Computed values

With r²SCAN, we obtain for a nanosheet of Cd1 H2 O2 [P-3m1, trigonal] (2 ML) an ionization potential (IP) of 4.5 eV. With r²SCAN, we obtain for a nanosheet of rhombohedral Sb2Te3 (3 ML) an ionization potential (IP) of 4.7 eV. Measurements on the (110) surface of GaP (F-43m) find an ionisation energy of 5.98 eV (single crystal, (110) face, 1x1 surface). With PBE0@PBE, we obtain for the (110) surface of zinc-blende GaP [F-43m] (9.7 Å film) an ionization potential (IP) of 6.1 eV. Calculations on a (10-10)-oriented wurtzite BP surface (8.3 Å slab) with RPBE yield an ionization potential (IP) of 5.1 eV. Calculations on the (100) surface of NaAuO2 [C2/m] (11.9 Å film) with PBE+D4 yield an ionization potential (IP) of 5.6 eV. With vdW-DF-C09, we obtain for the (100) surface of YNbO4 [P21] (10.2 Å film) an ionization potential (IP) of 6.7 eV. Calculations on a (110) slab of cubic diamond (C) (H-capped slab of thickness 8.8 Å) with RPBE yield an ionization potential (IP) of 3.2 eV. Calculations on a (001)-oriented Ba2 O4 Ti1 surface [I4/mmm, tetragonal] (13.5 Å slab) with PBEsol yield an ionization potential (IP) of 3.3 eV.